Computed values

crystal & system & functional & remark & quadrupole coupling C_Q of ⁶⁷Zn [MHz] \\
\hline
amorphous gallium zinc oxide with an atomic Ga:Zn ratio of 1:1 & Zn atom (bonded to 4 O; 3.83 Å from the defect) at an O vacancy (charge 0; the missing O was bonded to 2 Ga and 1 Zn; nearest metals Ga at 1.5 Å, Ga at 1.7 Å, Ga at 3.5 Å, Ga at 3.6 Å and Zn at 3.6 Å) & HSE06 on r²SCAN geometries & such values missed their lab check; a learned potential made the glass; includes a lasting rearrangement of the glass & 18.8 \\
amorphous In-Ga-Zn oxide (In:Ga:Zn = 1:3:6) & Zn atom (bonded to 4 O and 1 H; to 4 O without the defect; 1.88 Å from the defect) at interstitial H (charge -1; as H on metal; nearest metals Zn at 1.6 Å, Zn at 1.9 Å, Zn at 2.7 Å, Ga at 2.9 Å and Zn at 3.3 Å) & HSE06 on r²SCAN geometries & such values missed their lab check; a learned potential made the glass; usually not the lowest form at this charge; includes a lasting rearrangement of the glass & -19.6 \\